Simulation summary

| Formula | Symmetry | Theory | Remark | Relative energy E_rel vs. form 1 of the C2221 structure [meV per atom] |
|---|---|---|---|---|
| alpha-PbSnF4 | P4/nmm | WC | doubtful: it includes the strain energy of another functional's geometry | -13.16 |